r2SCAN+rVV10 shifted to the HSE06 gap gives C11H11F2NO3 (space group P2_1) a zero-frequency electronic refractive index of 1.67, a high-frequency dielectric constant of 2.78, a refractive index at a wavelength of 589 nm of 1.70, a long-wavelength refractive-index anisotropy of 0.155, a Δn at 589 nm of 0.179 and an Abbe no. of 29.
r2SCAN+rVV10 shifted to the HSE06 gap predicts that C14H19NO2 (space group P2_1) has a zero-frequency electronic refractive index of 1.68, a high-frequency dielectric constant of 2.81, a refractive index at a wavelength of 589 nm of 1.70, a long-wavelength refractive-index anisotropy of 0.159, a Δn at 589 nm of 0.184 and an Abbe no. of 36.
r2SCAN+rVV10 shifted to the HSE06 gap predicts that RbAcVS4 (space group P2_1/m) has a zero-frequency electronic refractive index of 2.22, a high-frequency dielectric constant of 4.95, a refractive index at a wavelength of 589 nm of 2.52, a long-wavelength refractive-index anisotropy of 0.241, a Δn at 589 nm of 0.870 and a threshold energy for direct absorption of 1 per micrometer of 1.99 eV.
r2SCAN shifted to the HSE06 gap + spin-orbit coupling gives Ca2Bi2O2Se3 (space group C2/m) a zero-frequency electronic refractive index of 3.36, a high-frequency dielectric constant of 11.3, a refractive index at a wavelength of 589 nm of 4.40, a long-wavelength refractive-index anisotropy of 1.337, a Δn at 589 nm of 2.532 and a threshold energy for direct absorption of 1 per micrometer of 1.08 eV.
r2SCAN shifted to the HSE06 gap gives NaHg2O2Cl (space group P6_222) a zero-frequency electronic refractive index of 1.95, a high-frequency dielectric constant of 3.82, a refractive index at a wavelength of 589 nm of 2.01, a long-wavelength refractive-index anisotropy of 0.146, a Δn at 589 nm of 0.161 and an Abbe no. of 25.
r2SCAN shifted to the HSE06 gap + spin-orbit coupling predicts that RbBi(SCN)4 (space group P21212) has a zero-frequency electronic refractive index of 2.12, a high-frequency dielectric constant of 4.51, a refractive index at a wavelength of 589 nm of 2.29, a long-wavelength refractive-index anisotropy of 0.357, a Δn at 589 nm of 0.466 and an Abbe no. of 7.0.
r2SCAN+rVV10 shifted to the HSE06 gap predicts that C4H7I2NS2 (space group Cc) has a zero-frequency electronic refractive index of 2.10, a high-frequency dielectric constant of 4.42, a refractive index at a wavelength of 589 nm of 2.25, a long-wavelength refractive-index anisotropy of 0.410, a Δn at 589 nm of 0.565 and an Abbe no. of 8.9.
r2SCAN+rVV10 shifted to the HSE06 gap gives BaGeS3 (space group P21/c) a zero-frequency electronic refractive index of 2.29, a high-frequency dielectric constant of 5.23, a refractive index at a wavelength of 589 nm of 2.40, a long-wavelength refractive-index anisotropy of 0.110, a Δn at 589 nm of 0.136 and a threshold energy for direct absorption of 1 per micrometer of 2.93 eV.